LAK on r2SCAN geometries run on amorphous InGaZnO4 generated with a cooling rate of 270 K/ps, H atom (neighbours Ga at 1.79 Å (which has 5 O), In at 1.97 Å (5 O); nearest O at 2.45 and 2.56 Å) at an O vacancy holding one H (charge 0; as H on metal; the missing O was bonded to 2 In and 1 Ga; nearest metals In at 2.0 Å, Zn at 2.2 Å, Zn at 2.6 Å, Zn at 2.7 Å and Ga at 2.9 Å) (remark: a learned potential made the glass; it may ionize in a larger cell) finished: integrated s spin density within the atom's PAW sphere = 0.007 electrons
rev-vdW-DF2 run on F adatom on Mo(321) precovered with 5.4 F atoms per nm², periodic surface cell of 1.11 square nanometres finished: nearest-neighbour F_ads–Mo_surf distance = 2.12 Å